DFT results

Crystal & Case & Theory & Remark & Core-level Si 2p binding-energy shift (relative to Si on Ge's site at charge 0) [eV] \\
\hline
argutite (GeO$_{2}$) & silicon-silicon pair (Si$_{\mathrm{Ge}}$–Si$_{\mathrm{Ge}}$), charge 0, atom: Si with 6 O at 1.79 to 1.88 Å, part of the defect & PBEsol ΔSCF on r²SCAN geometries & such values missed their lab check; the frozen core may make Si's shifts 10 to 20% too large & 0.03 \\